Simulation summary

[r2SCAN on r2SCAN+rVV10 geometries] amorphous HfO2 with 6.7 OH groups/nm², Hf atom (bonded to 4 F, and to 3 O of the surface) of intact adsorbed HfF4, adsorbed at an areal density of 0.84/nm² (remark: one small patch, and a learned potential made the glass): Bader charge of Hf (ground state) = 2.75 e, Bader charge of Hf (with the core hole, counting its charge) = 2.93 e, adsorbate's gain of Bader electrons with the core hole (which overstates the charge transfer) = 0.50